DFT results

Formula  Space group  System  Theory  Remark  Highest zone-center phonon [cm-1]
NiAuIn  Imma  +1% uniaxial strain along [010]  HSE06  without LO-TO splitting  242
CdMg3S2Te2  No. 6  -  PBEsol  without LO-TO splitting  345
Cd3Pt4In  I4/mmm  -  r2SCAN  without LO-TO splitting  179
Ga3B2P3Sb2  R3m  -  r2SCAN  without LO-TO splitting  677
SrNi  No. 194  -  HSE06  without LO-TO splitting  236
D022 VPt3  I4/mmm  +3% biaxial strain in the (100) plane, other dimensions held  r2SCAN  without LO-TO splitting  160
MgAsO3  R-3  -  SevenNet-0 (machine-learned potential)  without LO-TO splitting  556
KGeAs  No. 186  -  PET-OMAD-S (machine-learned potential)  without LO-TO splitting  256
Rb2MgSnSe4  No. 82  -  r2SCAN  without LO-TO splitting  298
NaZnIrH6  No. 216  -  PBEsol  without LO-TO splitting  2116
Hg3ZnTe4  No. 6  -  PET-MAD-S 1.6+D3(BJ) (machine-learned potential)  without LO-TO splitting  177
MgGa2GeN4  I-42m  -  r2SCAN  without LO-TO splitting  726
Sn2Si3C4Ge  R3m  -  PBEsol  without LO-TO splitting  796
In3GaAlP5  No. 8  4 GPa  PBEsol  without LO-TO splitting  449
Co2AlSi2  No. 164  -  HSE06  without LO-TO splitting  441
L10 iron platinum  -  +3% [100] uniaxial strain  r2SCAN  without LO-TO splitting  235
CdHgSeTe  I212121  -  PBEsol  without LO-TO splitting  176
Mg2AgGaSe4  I-42m  +3.38% shear strain between [100] and [001]  r2SCAN  without LO-TO splitting  282
MgAs2  No. 98  2 GPa  r2SCAN  without LO-TO splitting  314
MgYCu2  No. 225  -  r2SCAN  without LO-TO splitting  237
AgScZr2  No. 25  -  SevenNet-l3i5 (machine-learned potential)  without LO-TO splitting  191
Zn2Sn2AsBiSb2  No. 5  -  PBEsol  without LO-TO splitting  231
V2GaC  No. 160  -  PET-OMat-S (machine-learned potential)  without LO-TO splitting  691
Gd3YO  No. 221  0.5 GPa  HSE12s  without LO-TO splitting  213
Al2PAs  No. 31  -  PET-OMAD-S (machine-learned potential)  without LO-TO splitting  423
ZrMg2Ga  No. 139  in the unit cell of ZrIn2Ga  r2SCAN  without LO-TO splitting  295
BaSrCa2Sn2  No. 31  -  SevenNet-l3i5+D3(BJ) (machine-learned potential)  without LO-TO splitting  160
RuNi2Ga3  No. 123  -  MACE-MPA-0 (machine-learned potential)  without LO-TO splitting  205
KBe2BO3F2  R32  -2.25% biaxial strain in the (10-10) plane  PBEsol  without LO-TO splitting  1328
NbCuNi6  No. 65  2 GPa  r2SCAN  without LO-TO splitting  281
AlZrTa  No. 67  -  PET-OMAD-S (machine-learned potential)  without LO-TO splitting  310
CsRb2Ir3S6  No. 8  (001) biaxial strain, ε = -2%  r2SCAN  without LO-TO splitting  375